We ran r²SCAN with HSE06 band edges on Ba3P6O6N8 in P-3 and found that its p type limit above valence band is 1.45 eV and its n type limit below conduction band is 2.31 eV.
When 3C-carborundum in F-43m is calculated with r²SCAN with HSE06 band edges, the p type limit above valence band is -0.60 eV and the n type limit below conduction band is -2.34 eV.
When In3GaO6 in Ia-3 is calculated with r²SCAN with HSE06 band edges, the p type limit above valence band is 0.99 eV and the n type limit below conduction band is -1.64 eV.
We ran r²SCAN+rVV10 with HSE06 band edges on BiSiTe3 in R-3 and found that its p type limit above valence band is -0.35 eV.
We ran r²SCAN+rVV10 with HSE06 band edges on TeSe2 in R-3m and found that its p type limit above valence band is 0.09 eV and its n type limit below conduction band is -0.26 eV.
When Mg3Nb2O8 in Cmce is calculated with r²SCAN with HSE06 band edges (remark: only lower bounds), the p type limit above valence band is 1.63 eV and the n type limit below conduction band is 0.83 eV.
When trirhenium nonaiodide in P21/m is calculated with r²SCAN+rVV10 with HSE06 band edges, the p type limit above valence band is -0.02 eV.
When Zn2SnSiAs4 in I-4 is calculated with r²SCAN with HSE06 band edges, the p type limit above valence band is -0.22 eV and the n type limit below conduction band is 0.16 eV.